Simulation summary

crystal	space group	case	theory	remark	result
the gas-phase dissociative ionization e⁻ + MnCp(CO)(PF3) → MnCp(PF3) + CO⁺ + 2 e⁻	-	-	r2SCAN-D4//ωB97X-D3(BJ)	not checked against measurements; a ground state's spin is unsure	thermochemical threshold energy at 0 K 15.62 eV
fluorite calcium difluoride	-	point defect Na_Ca, total magnetic moment 1 μB for q = 0 and 0 μB for q = -1	DD-r2SCAN	the carrier changes its orbital on the way; from an extrapolated curve; such barriers missed their lab check, and real ones can be far lower	classical capture barrier from the configuration-coordinate curves (hole capture at charge -1) 0.04 eV
bare (110)-oriented tungsten surface	-	surface W atom (bonded to 10 W, and to Si and I of the adsorbate; 0.1 Å above the adsorbate-free surface's top heavy atom; one of 2 alike) beside reacted SiI4 (split into Si (on W) and 4 × I (on W)), surface concentration Γ = 0.88 nm⁻²	r2SCAN ΔSCF on r2SCAN+rVV10 geometries	its lab check passed, but had no case like this; other products may be lower	core-level W 4f7/2 binding energy (from the Fermi level, calibrated to one measured line) 31.21 eV; core-level W 4f7/2 binding-energy shift (relative to the substrate's own line) -0.18 eV; initial-state part of the W 4f7/2 shift (relative to the substrate's own line) -0.09 eV; final-state (screening) part of the W 4f7/2 shift (relative to the substrate's own line) -0.09 eV
vacuum-separated ZrO2 (001) slab containing 6 cation layers and constructed from the monoclinic structure (space group P21/c)	-	2×1 cell, bare, 2 Sm and 1 V_O per 54 Å² cell with Sm substituted for Zr, dopants in the middle layers	r2SCAN+rVV10	not checked against measurements; the doped film is only metastable	mean change on doping in the bond vectors of cation layer 1 (counted from the surface, mean of both faces) 0.19 Å; mean change on doping in the bond vectors of cation layer 2 (counted from the surface, mean of both faces) 0.32 Å; mean change on doping in the bond vectors of cation layer 3 (counted from the surface, mean of both faces) 0.38 Å
dissociation of adsorbed HCOOH to adsorbed HCO and OH on the Rh(211) surface with CH2CHCH2 preadsorbed at a coverage of 2.8 nm⁻²	-	in-plane cell area 1.07 nm²	RPBE//rev-vdW-DF2	the layer rearranges into a higher form than its reference, and a lower one may exist	energy of the transition state less that on the clean surface, both relative to the gas 0.65 eV
amorphous Al2O3 on amorphous InGaZnO4	-	O atom (bonded to 4 Al at 1.75 to 2.23 Å; 2.5 Å from the defect's centre; 3.3 Å into the amorphous Al2O3 from the interface) at interstitial O (charge -2; 1.8 Å into the amorphous Al2O3 from the interface) in a stack	r2SCAN ΔSCF on HSE06 geometries	atoms' shifts narrowly missed their lab check; one small model of the interface; includes a wider rearrangement of the stack; atoms move off their sites	core-level O 1s binding-energy shift (relative to the mean line inside the amorphous Al2O3 without the defect) -0.53 eV
YAG (Y3Al5O12)	Ia-3d	Li on Al's site, on the 24d site with 4 O neighbours at a mean 1.77 Å	r²SCAN	this charge state isn't settled	distance from the Li atom to its nearest neighbour, O (charge +2) 1.75 Å; displacement of the Li atom from the lattice site (charge +2) 1.27 Å; distance from the Li atom to its nearest neighbour, O (charge +1) 1.76 Å; displacement of the Li atom from the lattice site (charge +1) 0.73 Å; distance from the Li atom to its nearest neighbour, O (charge -1) 1.85 Å; displacement of the Li atom from the lattice site (charge -1) 0.18 Å
subsurface O_i in Ir(111)	-	O adlayer at 15.5 at./nm² (9 at./cell), most weakly held atom buried at its energetically preferred site 2.15–4.3 Å down, rest of the layer still on the surface	rev-vdW-DF2	this method missed its lab check on pure metals; reference state: metastable, as a structure with a displaced host atom lies lower	energy relative to O on the surface 2.01 eV
β-Si3N4(0001) with NH2 at 6.0 × 10¹⁴ cm⁻² and NH at 6.0 × 10¹⁴ cm⁻²	-	reaction N-SiH2(NHtBu)* + NH2 → N-SiH(NHtBu)* + NH3 (hydrogen abstraction by a radical; following N-H* + SiH2(NHtBu)2 → N-SiH2(NHtBu)* + tBuNH2; the grafted Si is bonded to one NH of the surface), in-plane supercell area of 1.50 nm²	r2SCAN+rVV10	-	zero-point correction to the activation barrier (from the adsorbed state) -0.03 eV; zero-point correction to the transition-state energy (relative to the separated reactants) 0.04 eV; zero-point correction to the reaction energy (from the separated reactants to the separated products) 0.15 eV
polar orthorhombic (Pca21) Hf0.5Zr0.5O2 with Sr on 6.25% of the cation sites and W on 6.25% of the cation sites	-	fully relaxed, one Hf14Zr14Sr2W2O64 special quasirandom structure (SQS), single-domain, x_1 along the long axis and x_3 along P, with P referenced to fluorite	HSE	not checked against measurements	piezoelectric constant d33 -2.3 pm/V; piezoelectric constant d31 -12.4 pm/V; piezoelectric constant d32 -1.7 pm/V; piezoelectric constant d15 -7.1 pm/V; piezoelectric constant d24 6.0 pm/V; piezoelectric constant d33,f of a clamped film (along c) -5.16 pm/V
In-Ga-O in the amorphous phase (In:Ga at. ratio 1:5)	-	Ga atom (bonded to 4 O at 1.78 to 1.95 Å), pristine, quenched model 6	r2SCAN with semicore states	such values missed their lab check; a learned potential made the glass	quadrupole coupling C_Q of ⁷¹Ga 23.3 MHz
Nb4N3	#139	Y diffusion via vacancies, substituting for Nb, as a complex with a vacant Nb site	PBEsol on r2SCAN geometries	not checked against measurements; activation energies built on it missed their lab check	migration barrier (within the (001) plane) 3.93 eV; upper bound on the migration barrier (in all three dimensions) 4.74 eV; top of the highest hop in which the guest moves (above the lowest guest-vacancy pair) 3.93 eV